Calculated properties

α-aluminum(III) oxide (R$\bar{3}$c, no. 167), nitrogen-vacancy pair (NO–VO), overall spin moment 1 μB when the defect charge is +2, 0 μB when it is +1, metastable arrangement when it is +2 | DFT (r2SCAN) (remark: this method missed its lab check) | transition level above valence band (+2/+1): 0.97 eV | transition level below conduction band (+2/+1): 6.18 eV
monoclinic hafnium(IV) oxide (P2$_1$/c, no. 14), tungsten-vacancy pair (WHf–VHf), total spin moment of 2 μB in the +2 charge state and 1 μB in the +1 charge state | HISS (remark: the same atoms are lower as another defect; the pair isn't bound at some charges; this method missed its lab check) | transition level above valence band (+2/+1): 1.50 eV | transition level below conduction band (+2/+1): 5.08 eV
B-ditantalum pentoxide, hafnium incorporated on the tantalum sublattice (HfTa) | DD-RSH-CAM (remark: spin-orbit coupling matters here, and is left out; less sure for a partly filled d or f shell; a charge may not be stable; this method missed its lab check) | transition level above valence band (+1/0): 1.46 eV | transition level below conduction band (+1/0): 4.19 eV
β-carborundum, iron incorporated on the silicon sublattice (FeSi), total spin moment of 4 μB in the 0 charge state and 5 μB in the -1 charge state | HISS (remark: this method missed its lab check) | transition level above valence band (0/-1): 1.09 eV | transition level below conduction band (0/-1): 1.66 eV
GaAl$_7$N$_8$ (Cm, no. 8), niobium incorporated on the gallium sublattice (NbGa), alloy with ordered site occupancies | DD-RSH-CAM (remark: less sure for a partly filled d or f shell) | transition level above valence band (+2/+1): 3.21 eV | transition level below conduction band (+2/+1): 2.78 eV | transition level above valence band (+1/0): 4.01 eV | transition level below conduction band (+1/0): 1.98 eV | transition level above valence band (0/-1): 5.60 eV | transition level below conduction band (0/-1): 0.39 eV
monoclinic ZrO2 (P21/c), Si on Zr's site next to Si on Zr's site, in its lowest form at each charge | DFT (r2SCAN) (remark: not checked against measurements) | transition level above valence band (+1/0): 0.31 eV | pressure coefficient of the transition level's height above the valence band (+1/0): 5 meV/GPa | pressure coefficient of the transition level's depth below the conduction band (+1/0): -4 meV/GPa
rhombohedral lanthanum aluminium oxide (R$\bar{3}$c, no. 167), magnesium-hydrogen pair ($\mathrm{Mg_{Al}}$–$\mathrm{H_{i}}$), lowest-energy configuration for each charge state | hybrid DFT (HSE06) (remark: not checked against measurements) | transition level above valence band (+1/0): 0.21 eV
β-trisilicon tetranitride, niobium incorporated on the silicon sublattice (NbSi) | hybrid DFT (HSE06) (remark: less sure for a partly filled d or f shell; a charge may not be stable; the host's gap may be too narrow; this method missed its lab check) | transition level above valence band (-1/-2): 5.14 eV | transition level below conduction band (-1/-2): 0.62 eV | transition level above valence band (-2/-3): 5.18 eV | transition level below conduction band (-2/-3): 0.58 eV
Al$_4$Sb$_3$As (P$\bar{4}$3m, no. 215), zinc incorporated on the aluminum sublattice (ZnAl), alloy with ordered site occupancies | hybrid DFT (HSE06) (remark: spin-orbit coupling matters here, and is left out; may be too deep; not checked against measurements) | transition level above valence band (0/-1): 0.25 eV | transition level below conduction band (0/-1): 1.18 eV
ScAl$_7$N$_8$ (Cm, no. 8), palladium incorporated on the scandium sublattice (PdSc), alloy with ordered site occupancies | r²SCAN with HSE06 band edges (remark: less sure for a partly filled d or f shell; the host's gap may be too narrow) | transition level above valence band (-1/-2): 3.81 eV | transition level below conduction band (-1/-2): 1.54 eV
hafnium zirconate (Pc, no. 7), strontium-vacancy pair (SrHf–VO), atomically ordered alloy, global-minimum geometry for each charge state q | DFT (r2SCAN) (remark: not checked against measurements) | transition level above valence band (-1/-2): 4.02 eV | pressure coefficient of the transition level's height above the valence band (-1/-2): 9 meV/GPa | pressure coefficient of the transition level's depth below the conduction band (-1/-2): 4 meV/GPa
elemental silicon, carbon at an interstitial site ($\mathrm{C_{i}}$), total spin moment of 1 μB in the +1 charge state and 0 μB in the 0 charge state | DD-r²SCAN | transition level above valence band (+1/0): 0.33 eV | transition level below conduction band (+1/0): 0.82 eV [observed: Si (Fd-3m): defect level above the valence band = 0.27 eV (for C, interstitial C, donor (+/0)), defect level below the conduction band = 0.9 eV (for C, donor (+/0), interstitial)]
CdI2-type hafnium(IV) sulfide, cobalt incorporated on the hafnium sublattice (CoHf) | G0W0@r²SCAN + r²SCAN+rVV10 relaxation energies (remark: less sure for a partly filled d or f shell; a doubtful quasiparticle; not converged with the cell's size; not checked against measurements) | transition level above valence band (0/-1): 0.37 eV
Bi$_3$SbTe$_6$ (R$\bar{3}$m, no. 166), hydrogen at an interstitial site ($\mathrm{H_{i}}$), alloy with ordered site occupancies | DD-RSH-CAM (remark: a lower state may be missing; spin-orbit coupling matters here, and is left out; this method missed its lab check) | transition level above valence band (+1/-1): 0.37 eV | transition level below conduction band (+1/-1): 0.19 eV
gallium mononitride, zinc-vacancy pair (ZnGa–VGa), overall spin moment 2 μB when the defect charge is -2, 1 μB when it is -3, metastable arrangement when it is -3 | HISS (remark: the pair isn't bound at some charges; this method missed its lab check) | transition level above valence band (-2/-3): 2.67 eV | transition level below conduction band (-2/-3): 1.39 eV
aluminium nitride, carbon-vacancy pair (CN–VAl), overall spin moment 0 μB when the defect charge is 0, 1 μB when it is -1, metastable arrangement when it is 0 | DFT (r2SCAN) (remark: one charge is never the lowest (negative U); the same atoms are lower as another defect; a lower electronic state was found; this method missed its lab check) | transition level above valence band (0/-1): 0.51 eV | transition level below conduction band (0/-1): 4.40 eV
InAl$_3$As$_4$ (P$\bar{4}$3m, no. 215), silicon at an interstitial site ($\mathrm{Si_{i}}$), alloy with ordered site occupancies | G0W0@r²SCAN + r²SCAN relaxation energies (remark: a charge may not be stable; a lower state may be missing; not converged with the cell's size; not checked against measurements) | transition level above valence band (0/-2): 2.06 eV
magnesium monoxide, platinum incorporated on the magnesium sublattice (PtMg), total spin moment of 2 μB in the 0 charge state and 1 μB in the -1 charge state | HISS (remark: this method missed its lab check) | transition level above valence band (0/-1): 5.55 eV | transition level below conduction band (0/-1): 2.26 eV
indium monoantimonide, strontium incorporated on the indium sublattice (SrIn) | DD-RSH-CAM (remark: an unsure finite-size correction; spin-orbit coupling matters here, and is left out; may be too deep; this method missed its lab check) | transition level above valence band (0/-1): 0.14 eV | transition level below conduction band (0/-1): 0.30 eV
alpha-quartz SiO2 (P3221), Al on Si's site next to Sn on Si's site, net spin 1 μB at charge 0 and 0 μB at charge -1 | HISS (remark: the pair isn't bound at some charges; this method missed its lab check) | transition level above valence band (0/-1): 2.13 eV | transition level below conduction band (0/-1): 6.84 eV
InAl$_3$P$_4$ (P$\bar{4}$3m, no. 215), magnesium incorporated on the indium sublattice (MgIn), alloy with ordered site occupancies | HSE06 + a hydrogenic model with r²SCAN's band mass (remark: the host's gap may be too narrow; not checked against measurements) | transition level above valence band (0/-1): 0.14 eV | transition level below conduction band (0/-1): 2.26 eV
galena (PbS) (Fm-3m), As on Pb's site | HSE06 + a hydrogenic model with r²SCAN's band mass (remark: spin-orbit coupling matters here, and is left out; this method missed its lab check) | transition level above valence band (+1/0): 0.80 eV | transition level below conduction band (+1/0): 0.00 eV
InAlP$_2$ (P$\bar{4}$m2, no. 115), sodium at an interstitial site ($\mathrm{Na_{i}}$) | DD-RSH-CAM + a hydrogenic model with r²SCAN's band mass (remark: a lower state may be missing; this method missed its lab check) | transition level above valence band (+1/0): 2.33 eV | transition level below conduction band (+1/0): 0.05 eV
Y$_3$Al$_5$O$_{12}$ garnet, strontium incorporated on the yttrium sublattice (SrY) | r²SCAN with HSE06 band edges + a polaron self-interaction correction (remark: the host's gap may be too narrow; the carriers probably lie mostly on the host's atoms; this method missed its lab check) | transition level above valence band (0/-1): 1.40 eV | transition level below conduction band (0/-1): 4.86 eV
beta-gallium sesquioxide, beryllium-chlorine pair (BeGa–ClO), lowest-energy configuration for each charge state | DFT (r2SCAN) (remark: the spin is unsure; one charge would lose its carrier to a band; not checked against measurements) | transition level above valence band (+2/+1): -0.85 eV | pressure coefficient of the transition level's height above the valence band (+2/+1): 0 meV/GPa | pressure coefficient of the transition level's depth below the conduction band (+2/+1): 45 meV/GPa
extra Ag atom in OSG (SiCOH) with a CH3:Si ratio of 1:3, energetically preferred site of each cell, arithmetic mean over cells | PBEsol on r²SCAN geometries (remark: not checked against measurements; the glass is a bond-switching model) | transition level above valence band (+1/0): 3.49 eV | transition level above valence band (0/-1): 4.11 eV
Zr on Mo's site beside O on S's site in free-standing monolayer 2H-MoS$_2$ | r²SCAN+rVV10 + spin-orbit coupling (remark: such values missed their lab check) | transition level above valence band (+1/0): -0.26 eV | transition level below conduction band (+1/0): 1.99 eV | transition level relative to the vacuum level (+1/0): -6.39 eV | transition level above valence band (0/-1): 0.74 eV | transition level below conduction band (0/-1): 0.99 eV | transition level relative to the vacuum level (0/-1): -5.38 eV
Ga3AlP4 (P-43m), Ir on Ga's site, an ordered alloy | hybrid DFT (HSE06) (remark: spin-orbit coupling matters here, and is left out; less sure for a partly filled d or f shell; a lower state may be missing) | transition level above valence band (+1/0): 0.68 eV | transition level below conduction band (+1/0): 1.60 eV | transition level above valence band (0/-1): 1.33 eV | transition level below conduction band (0/-1): 0.95 eV
cristobalite-like germanium(IV) selenide (I$\bar{4}$2d, no. 122), platinum incorporated on the germanium sublattice (PtGe) | DD-RSH-CAM (remark: spin-orbit coupling matters here, and is left out; less sure for a partly filled d or f shell; a lower state may be missing) | transition level above valence band (+1/0): 0.31 eV | transition level below conduction band (+1/0): 2.54 eV | transition level above valence band (0/-1): 1.13 eV | transition level below conduction band (0/-1): 1.72 eV
gallium monoarsenide, tungsten incorporated on the gallium sublattice (WGa), lowest-energy configuration for each charge state | DFT (r2SCAN) (remark: the spin is unsure; one charge would lose its carrier to a band) | transition level above valence band (0/-1): 1.07 eV | pressure coefficient of the transition level's height above the valence band (0/-1): -3 meV/GPa | pressure coefficient of the transition level's depth below the conduction band (0/-1): 114 meV/GPa
wurtzite BeO (P63mc), Re on Be's site | r²SCAN with HSE06 band edges (remark: spin-orbit coupling matters here, and is left out; less sure for a partly filled d or f shell; an unsure finite-size correction; a charge may not be stable; the host's gap may be too narrow) | transition level above valence band (-2/-3): 7.83 eV | transition level below conduction band (-2/-3): 1.73 eV | transition level above valence band (-3/-4): 8.75 eV | transition level below conduction band (-3/-4): 0.82 eV | transition level above valence band (-4/-5): 8.94 eV | transition level below conduction band (-4/-5): 0.63 eV
h-BN (monolayer, free-standing), defect: Mn_B | r²SCAN+rVV10 (remark: such values missed their lab check) | transition level above valence band (+1/0): 0.58 eV | transition level relative to the vacuum level (+1/0): -5.47 eV | transition level above valence band (0/-1): 3.19 eV | transition level relative to the vacuum level (0/-1): -2.86 eV